Task: estimate the r2SCAN with HSE06's shift result for amorphous Ge50Ga6Te44 (remark: a learned potential made the glass; this method failed a lab check: Tauc gap, between like materials).
Answer: computed Tauc-plot optical bandgap 0.449 eV

Task: estimate the r2SCAN with HSE06's shift result for Al0.62Sr0.38O1.31 glass (remark: a learned potential made the glass).
Answer: computed Tauc-plot optical bandgap 5.09 eV and n (λ = 633 nm) 1.681

Task: estimate the r2SCAN with HSE06's shift result for In0.39Ga0.29Zn0.19W0.13O1.6 glass (remark: a learned potential made the glass).
Answer: computed Tauc-plot optical bandgap 3.16 eV and n (λ = 633 nm) 2.034

Q: What does r2SCAN with HSE06's shift give for amorphous Si90B10 oxynitride with 25% N (remark: a learned potential made the glass)?
A: The computed Tauc-plot optical bandgap is 5.96 eV and the n (λ = 633 nm) is 1.582.

Task: estimate the r2SCAN with HSE06's shift result for Ti0.6Zr0.25Al0.15O1.93 glass (remark: a learned potential made the glass).
Answer: computed Tauc-plot optical bandgap 4.16 eV and n (λ = 633 nm) 2.269

Q: What does r2SCAN with HSE06's shift give for Y0.53Al0.35Zr0.12O1.56 glass (remark: a learned potential made the glass)?
A: The computed Tauc-plot optical bandgap is 5.55 eV and the n (λ = 633 nm) is 1.918.

Task: estimate the r2SCAN with HSE06's shift result for Al0.66Hf0.34O1.67 glass (remark: a learned potential made the glass).
Answer: computed Tauc-plot optical bandgap 5.91 eV and n (λ = 633 nm) 1.854

Q: What does r2SCAN with HSE06's shift give for amorphous In68Si26Al6 oxide (remark: a learned potential made the glass)?
A: The computed Tauc-plot optical bandgap is 2.75 eV and the n (λ = 633 nm) is 1.916.

Q: What does r2SCAN with HSE06's shift give for silicon boron oxynitride glass (B/(Si+B) = 0.35, N/(N+O) = 0.21) (remark: a learned potential made the glass)?
A: The computed Tauc-plot optical bandgap is 5.76 eV and the n (λ = 633 nm) is 1.580.

Task: estimate the r2SCAN with HSE06's shift result for Ba0.4B0.34Si0.26O1.43 glass (remark: a learned potential made the glass).
Answer: computed Tauc-plot optical bandgap 6.13 eV and n (λ = 633 nm) 1.653

Q: What does r2SCAN with HSE06's shift give for amorphous Hf oxynitride with 50% N (remark: a learned potential made the glass)?
A: The computed Tauc-plot optical bandgap is 3.17 eV and the n (λ = 633 nm) is 2.496.

Q: What does r2SCAN with HSE06's shift give for amorphous Hf59Sc41 oxynitride with 10% N (remark: a learned potential made the glass)?
A: The computed Tauc-plot optical bandgap is 4.34 eV and the n (λ = 633 nm) is 2.202.

Q: What does r2SCAN with HSE06's shift give for amorphous Al61P17B14Si8 oxide (remark: a learned potential made the glass)?
A: The computed Tauc-plot optical bandgap is 6.61 eV and the n (λ = 633 nm) is 1.602.

Task: estimate the r2SCAN with HSE06's shift result for S0.44Si0.24Ge0.16Se0.16 glass (remark: a learned potential made the glass; this method failed a lab check: Tauc gap, between like materials).
Answer: computed Tauc-plot optical bandgap 1.89 eV

Q: What does r2SCAN with HSE06's shift give for Si0.62Sr0.38O1.62 glass (remark: a learned potential made the glass)?
A: The computed Tauc-plot optical bandgap is 6.08 eV and the n (λ = 633 nm) is 1.610.

Q: What does r2SCAN with HSE06's shift give for Al0.72Si0.13Ti0.08Hf0.07O1.64 glass (remark: a learned potential made the glass)?
A: The computed Tauc-plot optical bandgap is 3.98 eV and the n (λ = 633 nm) is 1.750.